First-principles data

Crystal; Space group; Case; Functional; Remark; Highest-frequency Γ mode without LO–TO splitting [1/cm]
Zn₂NBr; P3m1, No. 156; with the lattice vectors of Zn₂NI; PBE+D3(BJ); without LO-TO splitting; 579
SiTi; Fm3̄m, No. 225; -; DFT-LDA; without LO-TO splitting; 420
ScGaO3; R3c; -; PET-OMAD-S (machine-learned potential); without LO-TO splitting; 636
TiSnS4; -; sheet, +3% biaxial strain in its plane; r²SCAN; without LO-TO splitting; 346
tungsten molybdenum silicide (W₂MoSi₆); C222, No. 21; -; GGA-PBEsol; without LO-TO splitting; 421
copper gallium chromium selenide (CuGaCr₂Se₆); R3, No. 146; -; SevenNet-0 (machine-learned potential); "doubtful: it relaxed to a cell whose proportions differ from the given one's by over 8%; without LO-TO splitting"; 233
ordered In₀.₂₅Ga₀.₂₅Al₀.₅Sb; P3m1, No. 156; -; PET-MAD-S 1.6 (machine-learned potential); without LO-TO splitting; 322
titanium orthosilicate; Cmmm, No. 65; -; CHGNet 0.3.0 (machine-learned potential); without LO-TO splitting; 853